rhombohedral Pt2PdS6 (space group R-3m, no. 166) | r²SCAN+rVV10 | computed Eg^dir: 0.83 eV
orthorhombic Zn2CuLi3Te3Se (space group Cmc2_1, no. 36) | HSE06 | computed Eg^dir: 1.78 eV | computed band gap with SOC: 1.63 eV | mass density: 4.84 g/cm³ | energy above the convex hull of competing phases: 109 meV per atom
tetragonal HgCu2SiTe4 (space group P-42m, no. 111) | HSE06 | computed Eg^dir: 0.59 eV
monoclinic TiHfO4 (space group P2/c, no. 13) | HSE06 | computed Eg^dir: 5.05 eV